Calculated properties

According to rev-vdW-DF2//r2SCAN+rVV10, tricarbonyl(trimethylenemethane)ruthenium adsorbed on a full inhibitor layer of ethanol (bound by EtOH → C2H5O* + ½ H2; 5.7 per nm²), less one molecule per cell, on bare Ru(0001) (1.57 nm² cell) (remark: not checked against measurements; it binds more strongly between the inhibitors) has an adsorption energy of the intact molecule, negative when bound of -0.33 eV. At the r2SCAN+rVV10 level, RuO4 adsorbed on a full inhibitor layer of butanoic acid (bound by nPrCOOH + OH* → C4H7O2* + H2O; 0.7 per nm²) on SiOCH, modeled as methylated amorphous SiO₂ with 2.8 Si-CH₃ and 1.4 OH per nm² (1.45 nm² surface unit cell) (remark: not checked against measurements; one patch of a glass that a learned potential made; the slab may have a lower form) shows an adsorption energy of the intact molecule, negative when bound of -0.46 eV. At the rev-vdW-DF2//r2SCAN+rVV10 level, MoO2Cl2 adsorbed on a full inhibitor layer of 1,3-diisopropylimidazol-2-ylidene (bound by IiPr → IiPr*; 0.9 per nm²) on a-Al₂O₃ with an OH site density of 7.2 sites/nm² (1.11 nm² surface unit cell) (remark: not checked against measurements; one patch of a glass that a learned potential made; the slab has a lower form) shows an adsorption energy of the intact molecule, negative when bound of -1.57 eV. According to rev-vdW-DF2//r2SCAN+rVV10, MoO2Cl2 adsorbed on a full inhibitor layer of trimethoxy(propyl)silane (bound by Si(nPr)(OMe)3 → SiC5H13O2* + CH2O* + ½ H2; 2.0 per nm²) on clean (110) facet of W (1.48 nm² surface unit cell) (remark: not checked against measurements; the adsorbed precursor is ionized, so this holds only at about one per cell; the reference layer relaxed to a lower form) has an adsorption energy of the intact molecule, negative when bound of -1.04 eV. At the HSE06-D3(BJ)//r2SCAN+rVV10 level, HfCl4 adsorbed on a full inhibitor layer of butylamine (bound by BuNH2 → C4H11N*; 1.7 per nm²) on amorphous Si₃N₄ film surface with NH₂ and NH site densities of 4.3 and 4.3 nm⁻², respectively (1.16 nm² surface unit cell) (remark: not checked against measurements; one patch of a glass that a learned potential made; the slab has a lower form) shows an adsorption energy of the intact molecule, negative when bound of -2.59 eV. According to RPBE//r2SCAN+rVV10, tricarbonyl(cycloheptatriene)molybdenum adsorbed on TiN(111) surface with a full O monolayer at bulk-continuation N sites, one in three O present as O-H (0.93 nm² surface unit cell) (remark: not checked against measurements) has an adsorption energy of the intact molecule, negative when bound of 0.22 eV. At the ωB97M-V//r2SCAN+rVV10 level, isopropanol adsorbed on amorphous HfO2 with 6.7 OH per nm² (1.19 nm² cell) (remark: not checked against measurements; one patch of a glass that a learned potential made) shows an adsorption energy of the intact molecule, negative when bound of -1.31 eV. At the optB88-vdW//r2SCAN+rVV10 level, bis(acetylacetonato)dioxomolybdenum adsorbed on a full inhibitor layer of bis(dimethylamino)dimethylsilane (bound by SiMe2(NMe2)2 → SiC6H17N2* + ½ H2; 2.0 per nm²), less one molecule per cell, on clean (110) facet of Mo (1.54 nm² surface unit cell) (remark: not checked against measurements) shows an adsorption energy of the intact molecule, negative when bound of -5.42 eV.